{"compound": "MoSi2(110) surface step SiBr2Cl(a) → SiBr2(a) + Cl(a) (tetragonal phase, Mo/Si-terminated)", "method": "RPBE//rev-vdW-DF2", "remark": "the saddle has no imaginary mode on a rigid slab", "activation barrier from the adsorbed reactant [eV]": 0.28}
{"compound": "the aqueous cleavage of the Si-O bond of Si(GeH3)3-OH (a cluster model of SiGe) by acid hydrolysis with H3O⁺", "system": "3 further explicit waters, etchant at 1 mol/L, associative path", "method": "PBE0-D3(BJ)/SMD//B3LYP-D4", "remark": "this method missed its lab check; probably too high, as the hydronium must stay beside the bond", "Gibbs energy barrier at 25 °C (largest rise from the reactants or any minimum reached first) [kJ/mol]": 67.4, "log10 of the Eyring rate per bond in s⁻¹ (25 °C, 1 mol/L of etchant)": 1.0}
{"compound": "(OH + H)/Si(100)-(2×1) with one pair on every dimer and all pairs oriented alike along the row", "system": "band of the torsion of OH bonded to Si (one mode per cell) at the reacting site before the step O-H* + O-MoO2Cl* → (O)2MoO2* + HCl (earlier: MoO2Cl2 binds at O-H and loses Cl as HCl), A_cell = 1.2 nm²", "method": "r2SCAN+rVV10", "harmonic wavenumber [cm-1]": 546, "harmonic wavenumber with D in place of H [cm-1]": 395}
{"compound": "zincblende ZnS", "space_group": "F-43m", "system": "Bi(Zn)", "method": "r2SCAN with HSE06 band edges", "remark": "such peaks were too low in GaN", "emission peak if radiative (hole capture at charge 0) [eV]": 1.80}
{"compound": "α-cristobalite SiO2(101) surface with 4.9 single silanol groups per nm²", "system": "band of the bend of OH bonded to Si (mixed with the Si-O stretch of OH bonded to Si; motion of the slab's own bonds; one mode per cell) at the reacting site before the step O-H* + InMe3 → O-InMe2* + CH4, A_cell = 1.6 nm²", "method": "r2SCAN+rVV10", "share of the named motion in the band [%]": 61}
{"compound": "beta-Ga2O3", "space_group": "C2/m", "system": "S on O's site next to a vacancy of Ga, on the Ga site with 4 O neighbours at a mean 1.84 Å and the O site with 4 Ga neighbours at a mean 2.01 Å, net spin 1 μB at charge +2 and 0 μB at charge +1, in a metastable form at charge +2 and +1", "method": "HSE06", "remark": "it has rearranged away from the named sites; one charge is never the lowest (negative U); the same atoms are lower as another defect; such barriers missed their lab check, and real ones can be far lower", "Marcus capture barrier (electron capture at charge +2) [eV]": 0.33}
{"compound": "In-Ga-Zn oxide (amorphous, 1:4:1 metal atomic ratio)", "system": "O atom (neighbours Zn at 1.94 Å (which has 4 O), Zn at 1.95 Å (5 O), Ga at 1.97 Å (5 O), In at 2.50 Å (4 O); 3.4 Å from the defect) at an O vacancy holding one H (charge -1; as H on metal; the missing O was bonded to 1 In, 1 Ga and 1 Zn; nearest metals Ga at 1.5 Å, In at 1.8 Å, Zn at 2.3 Å, In at 3.4 Å and Ga at 3.6 Å)", "method": "LAK ΔSCF on r2SCAN geometries", "remark": "not checked against measurements; a learned potential made the glass; metals trap two of the electrons, and in HSE06 such forms are almost never as stable as charge +1; without the cell's charged background, about 0.2 eV higher per unit of positive charge", "core-level O 1s binding-energy shift (relative to its element's mean in the defect-free film) [eV]": -0.81}
{"compound": "rutile TiO2", "system": "Ta(Ti), charge 0, spin 1/2, about C2v symmetry, nucleus: Ta with 6 O at 1.96 to 1.99 Å, part of the defect, 8.86 Å from the atom with the most spin", "method": "DD-PBE0 on HSE06 geometries", "remark": "transition-metal guests' couplings missed their lab check; the defect's images may have set the spin's place; the PAW potential made test molecules' isotropic parts too large; the isotropic part lacks core polarization", "isotropic ¹⁸¹Ta hyperfine coupling a [MHz]": 1.81}
{"compound": "Al7BN8", "space_group": "Cm", "system": "Re on Al's site, an ordered alloy, on the 4b site with 4 N neighbours at a mean 1.90 Å", "method": "HSE06", "distance from the Re atom to its nearest neighbour, N (charge +1) [Å]": 1.94, "displacement of the Re atom from the lattice site (charge +1) [Å]": 0.21, "distance from the Re atom to its nearest neighbour, N (charge 0) [Å]": 1.94, "displacement of the Re atom from the lattice site (charge 0) [Å]": 0.34, "distance from the Re atom to its nearest neighbour, N (charge -1) [Å]": 2.06, "displacement of the Re atom from the lattice site (charge -1) [Å]": 0.32}
{"compound": "OH-terminated m-HfO2(001) (7.6 bridging OH nm⁻²)", "system": "F atom (in F5Mo; bonded to Mo; accepting an H bond from O; one of 4 alike) of reacted MoF6 (split into F5MoO (with O from the slab, on Hf) and F (on Hf)), at a coverage of 0.95/nm²", "method": "PBEsol ΔSCF on r2SCAN+rVV10 geometries", "remark": "its lab check passed, but had no case like this; other products may be lower", "core-level F 1s binding energy (from the vacuum level of the adsorbate-free surface, calibrated to one measured line) [eV]": 690.64}
{"compound": "FE PbTiO3 (tetragonal, P4mm, (001) orientation) between the Co-terminated faces of two CoAl(001) electrodes shorted together", "system": "16 cation planes thick, ending in TiO2 below and PbO above, CsCl-type CoAl strained to fit the film, abrupt single-domain model, polarized toward the top interface, at the interface that the polarization points away from", "method": "r2SCAN+rVV10", "remark": "not checked against measurements", "areal density of contacts from the film's O to the electrode's Co [per nm²]": 13.3, "shortest length of contacts from the film's O to the electrode's Co [Å]": 1.84, "mean length of contacts from the film's O to the electrode's Co [Å]": 1.85, "areal density of contacts from the film's Ti to the electrode's Co [per nm²]": 26.6, "shortest length of contacts from the film's Ti to the electrode's Co [Å]": 2.87, "mean length of contacts from the film's Ti to the electrode's Co [Å]": 2.87}
{"compound": "solid Co(tmeda)(C3H9SSi)2 (C3H9SSi has SMILES C[Si](C)(C)[S-])", "system": "molecular crystal, space group C2/c, 6 formula units per primitive cell", "method": "r2SCAN-D4//rev-vdW-DF2", "remark": "the same calculation in rev-vdW-DF2 missed its lab check on differences between like compounds", "static sublimation energy (no vibrations) [kJ/mol]": 128.2, "sublimation enthalpy at 298 K (estimated as the static energy minus 2RT) [kJ/mol]": 123.2, "D4 dispersion part of the static sublimation energy [kJ/mol]": 76.5}
{"compound": "HfN", "space_group": "Fm-3m", "system": "free-standing 1.02 nm diameter [100] nanowire, 32 atoms per repeat, as Hf16N16", "method": "r2SCAN", "mean change in bond length on relaxing from the ideal cut [%]": -0.9, "largest distance between nuclei across the wire [Å]": 9.3}
{"compound": "adsorbate-free AlN(10-10)", "system": "ordered monolayer of the phosphonic acid C11H23O3P (R-PO(OH)2 → RPO3H* + H*, R = undec-10-enyl, H* on a surface anion), coverage 3.24 molecules nm⁻², 1 per surface cell", "method": "rev-vdW-DF2", "remark": "this kind of calculation missed its lab check; such tilts were far too large; protons moved, so the layer isn't quite the equation's product", "tilt of the tails from the surface normal [degrees]": 53}
{"compound": "an O vacancy with added H near the interface of amorphous Al2O3 on amorphous SiO2", "system": "2.1 Å into the amorphous Al2O3 from interface 1", "method": "r2SCAN", "remark": "one site in one model; an unsure charge correction; a lower structure may be missing; not checked against measurements", "passivation reaction energy (negative if exothermic) exchanging atoms with H2 molecules (Fermi level at mid-gap of amorphous Al2O3) [eV]": -0.33}
{"compound": "In-Ga-Zn oxide (amorphous, 2:1:2 metal atomic ratio)", "system": "28 In atoms, no defects, quench #6", "method": "r2SCAN", "remark": "not checked against measurements; a learned potential made the glass", "standard deviation over atoms of the initial-state In 1s shift [eV]": 0.32, "lowest initial-state In 1s binding-energy shift (relative to their mean) [eV]": -0.73, "highest initial-state In 1s binding-energy shift (relative to their mean) [eV]": 0.47}